First-principles data

At the r²SCAN+rVV10 level, polar orthorhombic (Pca21) Hf0.75Zr0.25O2 with Sc on 12.5% of the cation sites and compensating vacancies on 3.12% of the O sites (stress-free, one quasi-random Hf21Zr7Sc4O62 cell, uniform polarization reversal through the tetragonal structure) (remark: this method missed its lab check; real films switch at far lower fields) shows an ideal coercive field from the steepest point of the switching energy profile, forward of 6.4 MV/cm and an intrinsic coercive field from the maximum slope of the switching path, backward of 5.8 MV/cm. At the r²SCAN+rVV10 level, a loss peak (mostly the symmetric N-H stretch of NH2 bonded to Si) in the infrared difference spectrum (after less before, reacting groups only, field normal to the surface, 20 cm-1 line width) of the step N-H* + Hf(NEtMe)4 → N-Hf(NEtMe)3* + HNEtMe on Si(100)-(2×1) with coadsorbed NH2 and H (one pair per dimer, all NH2 along one edge of the dimer row) (A_cell = 1.2 nm²) (remark: not checked against measurements; the product may have lower forms) shows an IIR lost per cell (one line of equal height) of 6.9 km/mol. At the harmonic transition-state theory on rev-vdW-DF2 level, SiH2Cl2(a) → SiHCl2(a) + H(a) on Si-terminated CoSi2(111) predosed to a coverage of 5.4 Co atoms/nm² (lateral cell area: 1.12 nm²) (remark: this method missed its lab check on clean surfaces' barriers) shows a log10 of the reverse rate constant in s⁻¹ at 300 °C, per site at unit coverages of 12.1 and a log10 of the probability of reaction per surface impingement from the gas at 300 °C of 0.0. At the B3LYP-D4/C-PCM level, the first intermediate in the aqueous cleavage of the Si-Si bond of Si(SiH3)2(OH)-SiH3 (a cluster model of silicon) by OH⁻ (2 further explicit waters, etchant at 1 mol/L, associative path; at this point: adduct) shows a Si–Si(leaving group) distance of 2.826 Å. At the r²SCAN ΔSCF level, an In atom (with a share of the trapped electrons; neighbours O at 2.09, 2.38, 2.38, 2.39 and 2.48 Å; nearest metal Zn at 2.75 Å; 2.98 Å from the defect) at interstitial H (charge -1; as a hydroxyl; nearest metals Zn at 2.4 Å, Zn at 2.5 Å, Zn at 2.8 Å, Zn at 2.8 Å and Zn at 2.8 Å) in In-Zn-O in the amorphous phase (In:Zn at. ratio 1:1) (remark: not checked against measurements; a learned potential made the glass; it may ionize in a larger cell; metals trap two of the electrons, and in HSE06 such forms are almost never as stable as charge +1; without the cell's charged background, about 0.2 eV higher per unit of positive charge) shows an In 3d core-level binding energy shift relative to the In average in the defect-free film of -0.54 eV. According to B2GP-PLYP-D3(BJ)//ωB97X-D3(BJ), the gas-phase dissociation Co(EtCp)F → Co(EtCp) + F (remark: not checked against measurements) has a dissociation energy at 0 K of 5.08 eV. At the r²SCAN on r²SCAN+rVV10 geometries level, a Ta atom (in C12H29N3Ta; bonded to 3 N, and to 3 O of the surface) of the adsorbed product of the step O-H* + Ta(NtBu)(NEt2)3 → O-Ta(NtBu)(NEt2)2* + HNEt2 on ZrO2(001) (monoclinic, hydroxylated, bridging OH at 7.5 nm⁻²) (coverage = 0.93/nm2) (remark: the product may have lower forms) shows a ground-state q_Bader(Ta) of 2.55 e, a final-state Bader charge of Ta, including the core-hole charge of 2.36 e and a change in adsorbate Bader electron population from the ground state to the core-hole state (overestimates electron transfer) of 0.30. At the r2SCAN meta-GGA level, the F–O complex (F_i–O_i) in germanium (at the measured lattice, charge +1, Cs symmetry, atom: the defect's F, with 2 Ge as neighbours) shows a highest single-atom vibrational wavenumber with all other atoms frozen of 474 cm^-1, a ν̃_E (intermediate-stiffness axis, all other atoms fixed) of 280 cm^-1 and an Einstein wavenumber along the softest principal axis (all other atoms fixed) of 130 cm^-1. At the LAK on r²SCAN geometries level, an H on metal at interstitial H (charge -1) in amorphous mixed oxide of indium, gallium and zinc in the atomic proportions 1:3:6 (remark: such values missed their lab check, which had only other elements; a learned potential made the glass; some sites include a lasting rearrangement of the glass; most sites probably have a lower form) shows a ⟨abs(C_Q)⟩ of ²H over 14 sites bonded to 2 Zn of 0.057 MHz. According to PBEsol on r²SCAN geometries, an interstitial metal atom, Pt, in a-SiN:H with hydrogen concentration of 20 at.% (charge: 0, configurational average over supercells) (remark: not checked against measurements; the glass is a bond-switching model) has an Em (10 Å, from lowest-energy site) of 3.25 eV. At the HSE06 hybrid DFT level, the F_O defect in amorphous InGaZnO4 (mean over 3 sites with 2 In + 1 Ga + 1 Zn around the replaced O) (remark: a learned potential made the glass; not checked against measurements; some of the neutral vacancies are shallow in r2SCAN, and may ionise in a larger cell) shows a Fermi level, counted upwards from the conduction band minimum, at which the ion takes two electrons and parts into a neutral O vacancy and a distant ion (charge +1) of 0.58 eV. According to r²SCAN with semicore states, an O atom (bonded to 4 In at 2.08 to 2.31 Å) in amorphous In-Zn oxide (In:Zn = 2:1) (defect-free, quenched sample 4) (remark: such values missed their lab check; a learned potential made the glass) has an electric quadrupole coupling constant C_Q of the O-17 nucleus of -2.55 MHz. At the GGA-PBEsol level, the solute Au on the (110) surface of Mo [Im-3m] (unreconstructed, with the step along [1-11], on the vicinal (5 4 -1) surface with terraces 11.5 Å wide, one Au per 8.1 Å of step, with Au in place of a top-layer Mo atom in the terrace's middle) (remark: converged only to about 0.04 eV) shows a WF shift vs. the pristine surface of 0.03 eV. At the PBEsol with a finer k-mesh on r²SCAN+rVV10 geometries level, a metal-ferroelectric-metal stack of (111)-oriented Pca2_1 Hf0.5Zr0.5O2 and Ir(111) electrodes at zero bias (6 cation planes thick, ordered alloy, fcc Ir strained to fit the film, abrupt single-domain model, polarization counted from cubic fluorite, with 1/2 H added for each outermost cation at its top interface, polarized away from the top interface) (remark: not checked against measurements; includes any change in the interface's reconstruction) shows a change in total energy upon H addition to the stoichiometric interface, vs. H2 at 0 K, uncorrected of -0.41 eV per H added. At the RPBE//rev-vdW-DF2 level, chlorine adatom on Si-terminated TaSi2(10-12) bearing 5.9 preadsorbed Si atoms per square nanometre (lateral cell area: 1.53 nm²) (remark: the same calculation in rev-vdW-DF2 missed its lab check on clean surfaces; the search may have missed a lower arrangement of the layer) shows a surface binding energy of the adsorbate, Eb (negative if bound) of -3.06 eV and an adsorption energy difference from the bare surface (positive if weaker) of 0.05 eV. At the r2SCAN meta-GGA level, the Ti–vacancy complex (Ti_Si–V_Si) in 4H-silicon carbide (Si(h) and Si(k) sites, total magnetization 3 μ_B (q = -1) and 2 μ_B (q = -2)) (remark: the same atoms are lower as another defect; the spin is unsure; this method missed its lab check) shows a (-1/-2) defect level above the top of the valence band of 1.76 eV and a (-1/-2) defect level below the bottom of the conduction band of 0.85 eV. According to r²SCAN on HSE06 geometries, a Ti dopant on a Ga site (Ti_Ga) in gallium arsenide (charge -1, spin 1, about Td symmetry, nucleus: Ti with 4 As at 2.54 Å, part of the defect and with the most spin) (remark: transition-metal guests' couplings missed their lab check; much of the isotropic part may be the PAW potential's error; the orbital term is left out, and may be large; in a test radical the isotropic part was over 25% off the all-electron value) has an isotropic part of the ⁴⁷Ti hyperfine tensor of -5.41 MHz. According to HISS, a Ga vacancy near the interface of SiO2 on the polar faces of GaN (0.6 Å into the GaN from interface 1, the Ga face, (0001), of GaN against SiO2, at a site bonded to 3 N + 1 O) (remark: one site in one model; includes a wider rearrangement of the stack; the carrier is trapped on other atoms nearby; the same calculation in HSE06 missed its lab check) has an effective electron correlation energy, U_eff, of the defect in charge state +1 of 2.50 eV. According to PBEsol on HSE06 geometries, the Ti–Zr complex (Ti_Hf–Zr_Hf) in m-hafnia (charge -1, spin 1/2, about C1 symmetry, nucleus: O with 1 Ti at 2.03 Å, 1 Zr at 2.03 Å and 1 Hf at 2.09 Å, 2.03 Å from the atom with the most spin) has a ¹⁷O isotropic hyperfine coupling constant of 5.16 MHz, a ¹⁷O anisotropic HFCC A_aniso (A∥ = A_iso + 2A_aniso) of -1.51 MHz, a nuclear quadrupole coupling constant of ¹⁷O of -1.10 MHz and a Voronoi atomic spin population ρ of 0.015 electrons. According to r2SCAN meta-GGA, Fe solute in tungsten [#223] (remark: this method missed its lab check) has a Q_int (equilibrium, from the most stable site) of 5.48 eV. According to HSE06 hybrid DFT, interstitial C in MgZn7Se8 [F-43m] (an ordered alloy) (remark: a lower state may be missing; this method missed its lab check on levels) has a zero-phonon line for electron capture in charge state +1 of 1.44 eV, a relaxation energy for electron capture in charge state +1 of 0.50 eV, an average phonon energy for electron capture in charge state +1 of 48 meV, a lower-bound estimate of the Huang–Rhys parameter S for electron trapping in charge state +1 of 10.4, a classical electron capture barrier ΔEb (initial charge +1) of 0.45 eV and a free-to-bound emission peak (radiative electron capture, initial q = +1) of 0.95 eV. According to HISS, a regular Si-O bond near the interface of amorphous SiO2 on β-Ga2O3(-201) (1.7 Å into the amorphous SiO2 from interface 1, total charge 0, reaction: Si-O + HF → Si-F + H-O) (remark: one path at one site in one model; the bonds that change differ from those named; an end point may not be fully relaxed; the reactants have a lower arrangement; not checked against measurements) has a reaction energy (negative = exothermic) of -1.09 eV. At the HSE06 band edges on the r²SCAN+rVV10 line-up level, the short-circuited Al/BaTiO3/Al heterostructure (tetragonal P4mm film, all layers (001)-oriented) (17 cation planes thick, ending in BaO, fcc Al strained to fit the film, started as one domain, polarity named as it started) (remark: this method missed its lab check; the film split into two opposed domains, so its polarization and field are only means; an electrode reconstructed; sensitive to spin; carriers spilled into the film in r2SCAN+rVV10, so barriers and fields reflect a pinned band edge, not the interface; rough, as the potential in the film isn't linear) shows an n-type SBH (polarization away from the interface) of 0.01 eV, a Φn (P pointing toward the interface) of -0.01 eV, a hole Schottky barrier height with polarization pointing away from the interface of 3.27 eV and a hole SBH at the interface on the head side of the polarization vector of 3.29 eV. According to G0W0@ωB97X-D3(BJ)//ωB97X-D3(BJ), gaseous OBr2 (name: oxygen dibromide) has an IE of occupied level 7, numbered from the top with degenerate levels merged of 16.4 eV. At the HSE06 at r²SCAN's lattice level, a Cl dopant on an O site (Cl_O) in bixbyite indium(III) oxide (q = +1, point group C1) shows a mean separation of the defect's chlorine atom from 2 neighbouring indium atoms of 2.444 Å. According to r²SCAN+rVV10//rev-vdW-DF2, HCOOH* → COOH* + H* on Rh(111) at a MeCp precoverage of 1.9 nm⁻² (lateral cell area: 1.57 nm²) (remark: the same calculation in rev-vdW-DF2 missed its lab check on clean surfaces' barriers; any barrier to entering the layer is left out; the slab's lower magnetic state isn't used) has an ETS relative to the gas-phase reactant of -0.48 eV. According to harmonic transition-state theory on rev-vdW-DF2, CH3CH2CH2CH(a) → CH3CH2CH2C(a) + H(a) on RuAl(110)-Al/Ru (remark: this method missed its lab check on barriers; no saddle was found on the path) has a log10 kf(200 °C) in s⁻¹ of 11.7, a log10 kf(300 °C) in s⁻¹ of 12.1, a log10 kf(400 °C) in s⁻¹ of 12.4 and a log10 of the reverse rate constant in s⁻¹ at 300 °C, per site at unit coverages of 4.2. At the r²SCAN+rVV10 level, the band of the antisymmetric Ti-O stretch of OH bonded to three Ti (2 modes per cell) at the reacting site before the step O-H* + SiMe3(NMe2) → O-SiMe3* + HNMe2 on TiN(111) with a full next-N-site layer of O, one in three of them bearing H (A_cell = 0.9 nm²) (remark: such values missed their lab check in r2SCAN+rVV10; an idealized termination; less sure, as it couples to atoms that were held) shows an intensity-weighted ⟨ν̃_harm⟩ of 333 cm^-1 and a harmonic band position after H → D exchange of 304 cm^-1. According to r²SCAN with half a core hole, an O atom (neighbours Ga at 1.87 Å (which has 5 O), Ga at 1.92 Å (5 O), Ga at 2.06 Å (5 O), Ga at 2.14 Å (5 O)) in amorphous mixed oxide of indium, gallium and zinc in the atomic proportions 2:3:1 (defect-free quenched configuration #3, spectral broadening 1 eV, measured ZnO peak used as the energy calibration standard) (remark: such values missed their lab check; a learned potential made the glass) has an O K-edge absorption onset at a cross section of 0.25 Mb of 533.46 eV, an E_centroid (O K-edge XAS, 528–548 eV) of 539.60 eV, an O K-edge XAS peak position (1st of 3 peaks) of 535.4 eV, an O K-edge absorption peak energy (2nd of 3 peaks) of 538.3 eV and an O K-edge XAS peak energy E_peak (3rd of 3) of 541.4 eV. At the RPBE on r²SCAN geometries level, Co diffusion via vacancies in AlSc [#221] (replacing scandium, with a scandium-site vacancy as its partner) shows a local magnetic moment on Co in the most stable configuration of 0.1 μB. At the PBE0-D3(BJ)//ωB97X-D3(BJ) level, the gas-phase protolysis AlCl2F + HF → AlClF2 + HCl (remark: the same calculation in ωB97M-V missed its lab check on activation energies; the saddle lies below the separated products) shows an enthalpy barrier at 298 K with respect to the free reactants on the singlet potential energy surface of -49.9 kJ mol⁻¹. At the r²SCAN+rVV10 level, a 5-atom W nucleus on low-cristobalite SiO2(101) carrying 4.9 Si-H surface species per nm² (best structure from the search, no reaction with the substrate) (remark: this method missed its lab check; rests on an intact structure that is metastable against reacting with the surface) shows an energy gain per atom on clustering of isolated adatoms (positive if clustering is favorable) of 3.76 eV, a ΔE for detaching one adatom to infinite separation on the surface of 5.90 eV, a formation energy per metal atom (reference: bulk metal) of 4.17 eV, an Eb = (E_slab + n E_atom − E_cluster/slab)/n of 4.18 eV and a ΔE of fission into supported clusters of size 3 and 2 of 7.15 eV.